We ran DFT-LDA on In3GaSe2S2 (space group P3m1) ((0001)-plane biaxial strain: +3%, cell clamped out of plane) and found that its energy relative to the unstrained structure is 13.99 meV/atom and its avg. in-plane stress (+ = tension) is 2.762 GPa.

We ran DFT (PBE) on Hf2ZrTaO8 (space group Pmm2) (+0.5% (001) biaxial strain) and found that its longest Ta bond length in the first coordination shell is 2.054 angstrom and its lattice strain perpendicular to the (001) planes is -0.224 %.

We ran DFT (PBEsol) on B1 HfC (+1.5% [001] uniaxial strain) and found that its electronic DOS in a window of about ±0.2 eV centered on the Fermi energy is 0.144 states/eV per atom, its energy relative to the unstrained structure is 3.908 meV/atom and its axial stress under uniaxial loading (tensile positive) is 7.120 GPa.

When In2GaAs3 (space group Cc) (+3% shear, axes [001] and [010]) is calculated with DFT (PBE), the mean NN distance is 2.556 angstrom, the minimum first-shell distance around Ga is 2.495 angstrom and the longest Ga bond length in the first coordination shell is 2.531 angstrom.